dissociation of adsorbed OCHC(C)CHO into adsorbed CHC(C)CHO and O on Ir(100)
functional: harmonic transition-state theory on optB88-vdW//rev-vdW-DF2
remark: the same calculation in rev-vdW-DF2 missed its lab check on barriers
log10 k_f(200 °C) in s⁻¹: -1.8
log10 k_f(300 °C) in s⁻¹: 0.9
log10 k_f(400 °C) in s⁻¹: 2.8
log10 of the backward rate constant in site⁻¹ s⁻¹ at 300 °C and unit coverages: 5.4

reaction Al(CH3CH(CH2)CH3)2(CH3O)* → Al(CH3CH(CH2)CH3)(CH3O)* + CH3CH(CH2)CH3* on Al-terminated D023-ZrAl3(110)
functional: harmonic transition-state theory on r2SCAN+rVV10//rev-vdW-DF2
remark: the same calculation in rev-vdW-DF2 missed its lab check on barriers; no saddle, as the path falls straight to the products
log10 k_f(200 °C) in s⁻¹: 12.9
log10 k_f(300 °C) in s⁻¹: 12.9
log10 k_f(400 °C) in s⁻¹: 12.9
log10 of the backward rate constant in site⁻¹ s⁻¹ at 300 °C and unit coverages: 10.5
log10 of the reactive sticking coefficient at 300 °C: 0.0

reaction MoO2(acac)2* → MoO2(acac)* + acac* on Mo(110) precovered with 3.4 C2H5 per nm², 1.75 nm² cell, acac: acetylacetonate
functional: harmonic transition-state theory on r2SCAN+rVV10//rev-vdW-DF2
remark: the same calculation in rev-vdW-DF2 missed its lab check on clean surfaces' barriers; the barrier may be far too high, as the path may not begin at the reactant's lowest pose; the barrier may be far too high, as the top wasn't joined to the reactant; no saddle, as the path falls straight to the products; may be too fast, as any rise to the separated fragments isn't counted
log10 k_f(200 °C) in s⁻¹: 5.8
log10 k_f(300 °C) in s⁻¹: 7.1
log10 k_f(400 °C) in s⁻¹: 8.0
log₁₀ of the reaction probability per gas-surface collision at 300 °C, without blocking by the layer: 0.0

adsorbed Al(CH3)2Cl → adsorbed Al(CH3)2 + adsorbed Cl on Al/Ni-terminated NiAl(110) bearing 2.4 acac ligands per nm², 1.64 nm² cell, acac: acetylacetonate
functional: harmonic transition-state theory on rev-vdW-DF2
remark: this method missed its lab check on clean surfaces' barriers; the saddle has no imaginary mode on a rigid slab; may be too fast, as any rise to the separated fragments isn't counted
log10 k_f(200 °C) in s⁻¹: 12.6
log10 k_f(300 °C) in s⁻¹: 12.6
log10 k_f(400 °C) in s⁻¹: 12.6
log₁₀ of the reaction probability per gas-surface collision at 300 °C, without blocking by the layer: 0.0

the reaction Rh(C2H4)2(Cp)* → Rh(C2H4)(Cp)* + C2H4* on Rh(211) precovered with 11.2 H per nm², 1.78 nm² cell
functional: harmonic transition-state theory on RPBE//rev-vdW-DF2
remark: an adsorbate's ring lies on the surface, and has nearly left its metal; an adsorbed state may be short-lived; may be too fast, as any rise to the separated fragments isn't counted; further bonds break past the saddle; the reactant is unbound in this method, so this means little
log10 k_f(200 °C) in s⁻¹: 12.8
log10 k_f(300 °C) in s⁻¹: 12.8
log10 k_f(400 °C) in s⁻¹: 12.8

the reaction Ti(N(CH3)2)2Cl2* → Ti(N(CH3)2)Cl2* + N(CH3)2* on Si-terminated C54-TiSi2(111) precovered with 17.6 Ti per nm², 1.36 nm² cell
functional: harmonic transition-state theory on rev-vdW-DF2
remark: this method missed its lab check on clean surfaces' barriers; the program warned about an electronic state; an adsorbed state may be short-lived; it may split as it lands; may be too fast, as any rise to the separated fragments isn't counted
log10 k_f(200 °C) in s⁻¹: 11.0
log10 k_f(300 °C) in s⁻¹: 11.4
log10 k_f(400 °C) in s⁻¹: 11.6

SiH3CH3* → SiH2CH3* + H* on the Si-terminated tetragonal MoSi2(112) surface with 1.8 C6H6/nm² preadsorbed, lateral cell area: 1.65 nm²
functional: harmonic transition-state theory on RPBE//rev-vdW-DF2
remark: the reactant is unbound in this method, so this means little
log10 k_f(200 °C) in s⁻¹: 4.3
log10 k_f(300 °C) in s⁻¹: 5.6
log10 k_f(400 °C) in s⁻¹: 6.5

ligand-dissociation step Ru(cyclo[CH2CHCHCHCHCH])(C6H6)* ⟶ Ru(C6H6)* + cyclo[CH2CHCHCHCHCH]* at the Ru(0001) surface
functional: harmonic transition-state theory on optB88-vdW//rev-vdW-DF2
remark: the same calculation in rev-vdW-DF2 missed its lab check on barriers; an adsorbate's ring lies on the surface, and has nearly left its metal; the barrier may be far too high, as the path may not begin at the reactant's lowest pose
log10 k_f(200 °C) in s⁻¹: 6.3
log10 k_f(300 °C) in s⁻¹: 7.7
log10 k_f(400 °C) in s⁻¹: 8.7

dissociation of adsorbed SiF3I into adsorbed SiF2I and F on the Co/Si-terminated CoSi2(110) surface
functional: harmonic transition-state theory on r2SCAN+rVV10//rev-vdW-DF2
remark: the same calculation in rev-vdW-DF2 missed its lab check on barriers; the path may rise further; only an estimate, as no saddle converged
log10 k_f(200 °C) in s⁻¹: 9.2
log10 k_f(300 °C) in s⁻¹: 9.7
log10 k_f(400 °C) in s⁻¹: 10.0
log10 of the backward rate constant in site⁻¹ s⁻¹ at 300 °C and unit coverages: 1.4
log10 of the reactive sticking coefficient at 300 °C: -1.9

the reaction Co(acac)2* → Co(CH3C(O)CHC(CH2)O)(acac)* + H* on Co/Si-terminated CoSi(100) precovered with 20.5 Co per nm², 1.56 nm² cell, acac: acetylacetonate
functional: harmonic transition-state theory on optB88-vdW//rev-vdW-DF2
remark: the same calculation in rev-vdW-DF2 missed its lab check on clean surfaces' barriers; may be too fast, as any rise to the separated fragments isn't counted
log10 k_f(200 °C) in s⁻¹: 8.3
log10 k_f(300 °C) in s⁻¹: 8.9
log10 k_f(400 °C) in s⁻¹: 9.4
log10 of the reactive sticking coefficient at 300 °C: 0.0

N(CH3)2(ads) → CH3NCH2(ads) + H(ads) on RhSi(011) (MnP structure, b < a < c), Si termination, Si precoverage 12.6 nm⁻², lateral cell area: 1.58 nm²
functional: harmonic transition-state theory on r2SCAN+rVV10//rev-vdW-DF2
remark: the same calculation in rev-vdW-DF2 missed its lab check on clean surfaces' barriers; the surface itself rearranges; the search may have missed a lower arrangement of the layer; the barrier may be too low, as DFT didn't follow the whole path
log10 k_f(200 °C) in s⁻¹: 2.5
log10 k_f(300 °C) in s⁻¹: 4.5
log10 k_f(400 °C) in s⁻¹: 5.9
log10 of the backward rate constant in site⁻¹ s⁻¹ at 300 °C and unit coverages: 0.9

splitting of Hf(NH)F3* into HfF3* + NH* on the mixed hafnium/nitrogen-terminated HfN(100) surface
functional: harmonic transition-state theory on rev-vdW-DF2
remark: this method missed its lab check on barriers
log10 k_f(200 °C) in s⁻¹: -11.3
log10 k_f(300 °C) in s⁻¹: -6.9
log10 k_f(400 °C) in s⁻¹: -3.8
log10 of the backward rate constant in site⁻¹ s⁻¹ at 300 °C and unit coverages: 8.7

dissociation of adsorbed CH2CCH2 into adsorbed CH2CCH and H on Pt(111)
functional: harmonic transition-state theory on r2SCAN+rVV10//rev-vdW-DF2
remark: the same calculation in rev-vdW-DF2 missed its lab check on barriers
log10 k_f(200 °C) in s⁻¹: 6.4
log10 k_f(300 °C) in s⁻¹: 7.5
log10 k_f(400 °C) in s⁻¹: 8.4
log10 of the backward rate constant in site⁻¹ s⁻¹ at 300 °C and unit coverages: 5.6
log10 of the reactive sticking coefficient at 300 °C: 0.0

reaction Ni(CH3CH(CH3)NC(CH3)NC(CH3)CH3)(iPr-amd)* → Ni(iPr-amd)* + CH3CH(CH3)NC(CH3)NC(CH3)CH3* on Al-terminated Ni2Al3(10-11), iPr-amd: N,N'-diisopropylacetamidinate
functional: harmonic transition-state theory on optB88-vdW//rev-vdW-DF2
remark: the same calculation in rev-vdW-DF2 missed its lab check on barriers; the saddle has no imaginary mode on a rigid slab
log10 k_f(200 °C) in s⁻¹: 7.4
log10 k_f(300 °C) in s⁻¹: 8.3
log10 k_f(400 °C) in s⁻¹: 9.0
log10 of the backward rate constant in site⁻¹ s⁻¹ at 300 °C and unit coverages: -4.0

dissociation of Al(N(CH3)2)Cl* into AlCl* and N(CH3)2* on Al/Ru-terminated RuAl(110)
functional: harmonic transition-state theory on RPBE//rev-vdW-DF2
log10 k_f(200 °C) in s⁻¹: 5.6
log10 k_f(300 °C) in s⁻¹: 6.7
log10 k_f(400 °C) in s⁻¹: 7.6
log10 of the backward rate constant in site⁻¹ s⁻¹ at 300 °C and unit coverages: 9.9